Simulation summary

| Crystal | Symmetry | Case | Method | Remark | C$_{Q}$(⁶⁹Ga) [MHz] | Voronoi spin population of the atom [electrons] |
|---|---|---|---|---|---|---|
| wurtzite GaN | P6$_{3}$mc | K incorporated on the Ga sublattice, charge +1, spin 3/2, about Cs symmetry, nucleus: Ga with 4 N at 1.92 to 1.96 Å, 1.96 Å from the atom with the most spin, mean of 2 alike | PBEsol on HSE06 geometries | a state with opposed spins is lower; the ground state is unsure | 14.6 | -0.001 |